Simulation summary

Q: What does hybrid DFT (HSE06) give for LiBaCaNbO5 (space group P4/nmm, No. 129)?
A: The formation energy is -2.80 eV per atom.

Task: estimate the hybrid DFT (HSE06) result for Ga(OH)2F (space group C2, No. 5).
Answer: theoretical least direct gap 6.00 eV

Task: estimate the r²SCAN+U result for La23GdCu7AuO48 (space group P1, No. 1) (remark: the magnetic order is undecided).
Answer: largest atomic moment 6.83 μB, magnetisation 0.07 T and lead of parallel spins over the best other order 0.0 meV per magnetic atom

Q: What does DFT (r2SCAN) give for InZr2AsS2 (space group P-3m1)?
A: The net magnetic moment is 0.00 μB per atom.

Q: What does r²SCAN+rVV10 give for NaLi5Mo2Te3Se4 (space group P312, No. 149)?
A: The shear modulus is 13 GPa and the Young's modulus is 34 GPa.

Task: estimate the DFT (r2SCAN) result for Ca3SiO5 (space group I4/m, No. 87).
Answer: net magnetic moment 0.00 μB per atom

Q: What does DFT (r2SCAN) give for the (110) Ni2ZnGa surface (space group P4/mmm, No. 123)?
A: The adsorption energy of H by r2SCAN is -0.59 eV, the adsorption energy of CH3 by r2SCAN is 0.74 eV and the adsorption energy of H less that of CH3 by r2SCAN is -1.33 eV.

Q: What does r²SCAN+U give for Sr2Ca3V3O13 (space group P-3, No. 147)?
A: The shear modulus is 37 GPa and the Young's modulus is 97 GPa.

Task: estimate the DFT (r2SCAN) result for BaHfP2 (space group P4/nmm, No. 129).
Answer: density 5.55 g/cm³, energy above competing phases 22 meV/atom, cohesive energy 5.13 eV/atom and states at Fermi level 0.05 per eV per atom

Q: What does DFT (r2SCAN) give for Gd12Ga4O23 (space group Pm, No. 6) (remark: the magnetic order is undecided)?
A: The largest atomic moment is 6.87 μB, the magnetisation is 0.00 T and the lead of parallel spins over the best other order is -3 meV per magnetic atom.

Task: estimate the r²SCAN+rVV10 result for the (001) surface of PbCdBr4 (space group I41/a).
Answer: surface energy 0.27 J/m²

Task: estimate the DFT (r2SCAN) result for Tl3InZr2O10 (space group P-1, No. 2).
Answer: formation energy -1.93 eV per atom